Calculated properties

## orthorhombic In2SeS (Pmn21), (100) surface plane, t_film = 8.2 Å
HSE06@PBE results
calculated band gap: 2.04 eV

## orthorhombic SbSI (Pnma), Sb-site Bi, 1 in every 8 substituted
PBE+D3(BJ) results
lattice constant a: 8.428 angstrom
lattice constant b: 4.067 angstrom
c lattice constant: 10.14 angstrom
average nearest-neighbor distance at the 3-coordinate dopant site: 2.741 angstrom
per-atom volume change ΔV/V_0: 0.468 %

## scheelite-type LuVO4 (I41/a), (001) surface, 11.0 Å film
PBE results
remark: doubtful: it includes the strain energy of another functional's geometry
γ_surf: 0.57 J/m^2

## orthorhombic indium bromide (InBr) (Cmcm), nanosheet, 3-layer slab
LDA results
directional harmonic mean hole mass ⟨1/m_h*⟩⁻¹: 0.173 m_0

## Cu3Se2 (Cm), Zn substituting for Cu (7-fold site), 1 in 18
LAK results
DOS within ~0.4 eV of E_F: 0.538 states/eV per atom

## monoclinic magnesium cadmium telluride (Mg2Cd3Te5) (Cm), neutral interstitial Mg, supercell of 30 atoms
r²SCAN results
largest atomic shift in the host crystal: 2.115 angstrom

## Ga3AlN4 (P3m1)
PBEsol results
volume: 11.1 A^3/atom

## GdH3O3 (P63/m), (0001) surface, 3.6 Å film
PBE results
maximum site-projected spin moment: 6.777 μ_B

## hexagonal Si2CGe (P63mc), (11-20) surface plane, t_film = 8.6 Å
optB88-vdW results
γ_surf: 0.38 J/m^2

## monoclinic Ga2PAs (C2/m), (100) surface plane, t_film = 13.1 Å
PBEsol+D3(BJ) results
EA: 4.56 eV

## face-centered cubic Ru, (111) surface plane, t_film = 8.7 Å
PBEsol results
DOS within ~0.2 eV of E_F: 1.571 states/eV per atom

## MnP-type PdSi
r²SCAN results
DOS within ~0.4 eV of E_F: 0.243 states/eV per atom